Computed values

crystal & system & functional & remark & core-level Sr 3d5/2 binding-energy shift (relative to Sr bonded to 10 C in gaseous SrCp2) [eV] & initial-state part of the Sr 3d5/2 shift (relative to Sr bonded to 10 C in gaseous SrCp2) [eV] & final-state (screening) part of the Sr 3d5/2 shift (relative to Sr bonded to 10 C in gaseous SrCp2) [eV] \\
\hline
α-cristobalite SiO2(101) with 4.9 single silanols per nm² & Sr atom (bonded to 10 C, and to 3 O of the surface) of intact adsorbed SrCp2, coverage 0.61 per nm² & r2SCAN ΔSCF on r2SCAN+rVV10 geometries & not checked against measurements & -1.36 & -0.71 & -0.65 \\